First-principles data

reaction Al(Me-amd)(CH3)2* → Al(CH3)2* + Me-amd* on Cu(111), Me-amd: N,N'-dimethylacetamidinate
functional: r2SCAN+rVV10//rev-vdW-DF2
remark: this method puts whole depositions too far uphill
ΔE$_{rxn}$ (species adsorbed separately): 0.61 eV

the reaction Ta(NH2)I* → Ta(NH2)* + I* on N-terminated ε-TaN(10-11)
functional: RPBE//rev-vdW-DF2
remark: this method puts whole depositions too far uphill
ΔE$_{rxn}$ (species adsorbed separately): 0.27 eV

loss of one H atom from adsorbed CH$_3$CCHC to the Ni(111) surface, leaving CH$_2$CCHC* and H*
functional: optB88-vdW//rev-vdW-DF2
remark: not checked against measurements
ΔE$_{rxn}$ (species adsorbed separately): -0.03 eV

the reaction C6H6* + O* → cyclo[CCHCHCHCHCH]* + OH* on Ir(111)
functional: r2SCAN+rVV10//rev-vdW-DF2
remark: not checked against measurements
ΔE$_{rxn}$ (species adsorbed separately): 0.76 eV

decomposition of adsorbed cyclic CH(SiH)CHCHCHCH to adsorbed cyclopentadienyl and adsorbed SiH on the silicon-terminated (011) surface of RhSi in the MnP structure (axes ordered b < a < c)
functional: rev-vdW-DF2
remark: not checked against measurements
ΔE$_{rxn}$ (species adsorbed separately): 0.51 eV

cyclo[C(C(CH$_3$)$_2$)CHCHC(CH$_3$)(O)CHCH]* + O* → cyclo[C(C(CH$_2$)(CH$_3$))CHCHC(CH$_3$)(O)CHCH]* + OH* on Ru(10$\bar{1}$1)
functional: optB88-vdW//rev-vdW-DF2
remark: not checked against measurements
ΔE$_{rxn}$ (species adsorbed separately): 0.12 eV

methylated amorphous SiO2 (a model of SiOCH), with 2.8 Si-CH3 and 1.4 OH per nm², carrying the product of O-H* + Ru(EtCp)(dmpd) → O-Ru(EtCp)* + Hdmpd, reaction Ru(EtCp)* + H2 → RuH* + EtCpH, cell footprint 1.45 nm²
functional: optB88-vdW//r2SCAN+rVV10
remark: not checked against measurements; a structure isn't fully relaxed; one patch of a glass that a learned potential made; the precursor's own reaction is doubtful; the slab may have a lower form
overall energy change of reaction from isolated reactants to isolated products: 3.94 eV

CH$_3$CO(ads) → CH$_3$C(ads) + O(ads) on RhAl(110) with mixed Al/Rh termination
functional: r2SCAN+rVV10//rev-vdW-DF2
remark: not checked against measurements
ΔE$_{rxn}$ (species adsorbed separately): 0.04 eV

CHCHCH(ads) → CHCCH(ads) + H(ads) on hexagonal MoSi$_2$(10$\bar{1}$1) (Si termination)
functional: rev-vdW-DF2
remark: not checked against measurements
ΔE$_{rxn}$ (species adsorbed separately): 0.21 eV

splitting of surface-bound N$_2$H$_4$ into 2 surface-bound NH$_2$ fragments on molybdenum(110) with a pre-existing fluorine coverage of 10.7 atoms per nm², 1.12 nm² of surface per periodic cell
functional: RPBE//rev-vdW-DF2
remark: not checked against measurements; the layer has a lower arrangement that the search missed
ΔE$_{rxn}$ (species adsorbed separately): -1.78 eV

Si$_3$N$_4$ (amorphous, surface NH$_2$: 4.3 nm⁻², surface NH: 4.3 nm⁻²), etch step (*N)2SiF2 + HCl(g) → (*N)SiClF2 + *NH (HCl breaking the Si-N back bond; once the site has reacted with 1 HF), Si site, starting coordination 2 F (1.59, 1.61 Å) + 2 N (1.73, 1.75 Å), rupture of the 1.73 Å bond, lateral cell area 1.16 nm²
functional: RPBE//r2SCAN+rVV10
remark: not checked against measurements; its edge-sharing tetrahedra may be unusually reactive; one patch of a glass that a learned potential made; one site of one small amorphous model; the surface is metastable, as it has a lower form
E(product) − E(separated reactants): 1.44 eV

dissociation of Al(CH$_3$CH(CH$_2$)CH$_3$)2(Cp)* into Al(CH$_3$CH(CH$_2$)CH$_3$)(Cp)* and CH$_3$CH(CH$_2$)CH$_3$* on Al/Sc-terminated Al$_3$Sc(111)
functional: RPBE//rev-vdW-DF2
remark: this method puts whole depositions too far uphill
ΔE$_{rxn}$ (species adsorbed separately): -0.22 eV

pristine Co(0001), reaction [C6H5N]H* + MoO2Cl2 → [C6H5N]MoO2Cl* + HCl at a full inhibitor layer of aniline (bound by aniline → C6H6N* + ½ H2; 2.0 per nm²), cell footprint 1.47 nm²
functional: optB88-vdW//r2SCAN+rVV10
remark: not checked against measurements
reaction energy from the separated reactants to the adsorbed products: -1.67 eV

amorphous Al$_2$O$_3$ with 7.2 OH per 100 Å² of surface, reaction InMe3 → InMe2* + Me* (InMe3 = trimethylindium), cell footprint 1.11 nm²
functional: rev-vdW-DF2//r2SCAN+rVV10
remark: not checked against measurements; one patch of a glass that a learned potential made; the slab has a lower form
adsorbed-product state energy with respect to the isolated reactants (with annealing of the surface): -1.22 eV

NH* dissociation to H* and N* on δ-Ni$_2$Si(100) with Ni termination (indexed with b < a < c)
functional: RPBE//rev-vdW-DF2
remark: not checked against measurements
ΔE$_{rxn}$ (species adsorbed separately): 0.67 eV

CH$_3$NCH(a) → CH$_3$N(a) + CH(a) on the Si-terminated (111) surface of TiSi$_2$ with the C54 structure
functional: optB88-vdW//rev-vdW-DF2
remark: not checked against measurements
ΔE$_{rxn}$ (species adsorbed separately): -0.39 eV

H atom transfer from adsorbed COOH to the Si-terminated NiSi$_2$(111) surface, leaving CO$_2$*
functional: rev-vdW-DF2
remark: not checked against measurements
ΔE$_{rxn}$ (species adsorbed separately): -0.27 eV

loss of one H atom from adsorbed CH$_3$NHCH$_2$ to the Rh(111) surface, leaving CH$_3$NHCH* and H*
functional: RPBE//rev-vdW-DF2
remark: not checked against measurements
ΔE$_{rxn}$ (species adsorbed separately): -0.02 eV

SiCl$_2$F(ads) → SiClF(ads) + Cl(ads) on CoSi(100) with mixed Co/Si termination
functional: r2SCAN+rVV10//rev-vdW-DF2
remark: not checked against measurements; the slab's lower magnetic state isn't used
ΔE$_{rxn}$ (species adsorbed separately): 0.04 eV

Ti(0001) with a terrace Cl coverage of 0.8 nm⁻², etch step *TiCl2 + *Cl → TiCl3(g) (the Ti is an adatom, and takes Cl from the terrace), simulation cell with a 1.19 nm² cross-section parallel to the surface
functional: RPBE//r2SCAN+rVV10
remark: not checked against measurements; its electronic state is in doubt; r2SCAN+rVV10's magnetism here may be an artefact
ΔE$_{reaction}$ (product adsorbed, most stable form found): 0.25 eV

hydroxylated ($\bar{1}$11) surface of monoclinic ZrO$_2$, with 4.5 bridging OH groups per nm², reaction O-H* + Ru(EtCp)2 → O-Ru(EtCp)* + EtCpH (Ru(EtCp)2 = bis(ethylcyclopentadienyl)ruthenium) at a full inhibitor layer of aniline (bound by aniline + OH* → C6H6N* + H2O; 2.3 per nm²), less one molecule per cell,, cell footprint 1.33 nm²
functional: HSE06-D3(BJ)//r2SCAN+rVV10
remark: not checked against measurements; the separated products may be too high
overall energy change of reaction from isolated reactants to isolated products: 1.29 eV

Cu$_2$O(100) slab with 5.6 bridge-bonded OH per nm² (native Cu oxide model), reaction Ru(PhEt)(Et-chd) → Ru(PhEt)* + Et-chd (Ru(PhEt)(Et-chd) = (1-ethyl-1,4-cyclohexadiene)(ethylbenzene)ruthenium), cell footprint 1.43 nm²
functional: HSE06-D3(BJ)//r2SCAN+rVV10
remark: not checked against measurements
overall energy change of reaction from isolated reactants to isolated products: 1.03 eV

H atom transfer from adsorbed SiHCl to the Si-terminated NbSi$_2$(10$\bar{1}$2) surface, leaving SiCl*
functional: r2SCAN+rVV10//rev-vdW-DF2
remark: not checked against measurements
ΔE$_{rxn}$ (species adsorbed separately): -0.50 eV

reaction CH4* → CH3* + H* on Al-terminated RuAl(100) precovered with 7.4 CH3 per nm², 1.07 nm² of surface per periodic cell
functional: RPBE//rev-vdW-DF2
remark: not checked against measurements; the layer rearranges into a higher form than its reference, and a lower one may exist
ΔE$_{rxn}$ (species adsorbed separately): 1.45 eV